Computed values

DFT-r2SCAN gives an O atom (bonded to 1 In, 2 Ga and 1 Zn; 2.70 Å from the defect) at an O vacancy (charge 0; the missing O was bonded to 1 In, 1 Ga and 1 Zn; nearest metals Zn at 1.6 Å, Ga at 1.9 Å, In at 1.9 Å, Ga at 2.6 Å and Ga at 3.0 Å) in am-InGaZnO₄ (remark: not checked against measurements; a learned potential made the glass; with the core hole its sign may differ) an initial-state O 1s binding-energy shift (relative to its element's mean in the defect-free film) of -0.17 eV and an initial-state O 1s binding-energy shift (relative to the same atom without the defect) of 0.01 eV.